Simulation summary

PBE gives CsCl-type AlRu a DOS near EF (about ±0.2 eV) of 0.800 states/eV per atom, a mean Fermi velocity ⟨vF⟩ of 5.506 10⁵ m/s, a direction-averaged Drude plasma frequency of 7.665 eV and a ρ0λ averaged over transport directions of 5.653 10⁻¹⁶ Ω m².
GFN1-xTB (tight binding) predicts that cubic BAs in F-43m (P = 5 GPa) has a hole effective mass (harmonic mean over directions) of 0.203 m_0.
PBE gives Cd3ZnO4 in Pm-3m (remark: doubtful: the cell and its end members may not have kept one structure) a mixing energy relative to CdO and ZnO in the Fm-3m structure of 67.43 meV atom⁻¹.
LDA predicts that ZrC2 in P6/mmm (in the ZrB2 lattice) has a DOS near EF (about ±0.2 eV) of 0.309 states/eV per atom and a mean Fermi velocity ⟨vF⟩ of 8.222 10⁵ m/s.